r²SCAN+rVV10+SOC gives C3 N1 S4 Y8 (R-3m, rhombohedral) a N(E) within ~0.4 eV of EF of 0.143 states/eV per atom.
DFT (r2SCAN) predicts that La substituting for Pu in PuH3 (P63/mmc) (1 in 6) has a N(E) within ~0.4 eV of EF of 0.234 states/eV per atom, a spin polarization near the Fermi level of 95.57 %, a cell spin magnetic moment of 25 μ_B and a maximum local spin moment of 4.165 μ_B.
DFT (PBEsol) gives C substituting for N (site 3 of 6) in Zr2TiNb3N6 (P3m1) (1 in 24) a N(E) within ~0.4 eV of EF of 0.368 states/eV per atom.
DFT (r2SCAN) predicts that substitutional silver on the nickel site (Ag_Ni) (next to 10 Cu and 2 Ni) in Cu7 Ni5 (C2/m, monoclinic) (1/15 substitution) has a N(E) within ~0.4 eV of EF of 1.008 states/eV per atom.
r²SCAN+SOC gives substitutional molybdenum on the niobium site (Mo_Nb) in diniobium carbide (Nb2C) (Pbcn, orthorhombic) (1/16 substitution) a N(E) within ~0.4 eV of EF of 0.422 states/eV per atom.
WC predicts that Re substituting for Nb (7-fold site) in Nb5Se4 (I4/m) (1 in 15) has a N(E) within ~0.4 eV of EF of 0.586 states/eV per atom.
DFT (r2SCAN) predicts that Ga substituting for As in SrFe2PAs (I4mm) (1 in 5) has a N(E) within ~0.4 eV of EF of 0.676 states/eV per atom.
TASK predicts that substitutional hafnium on the vanadium site (Hf_V) in Ru5 Ta2 V1 (Pbam, orthorhombic) (1/4 substitution) has a N(E) within ~0.4 eV of EF of 0.496 states/eV per atom.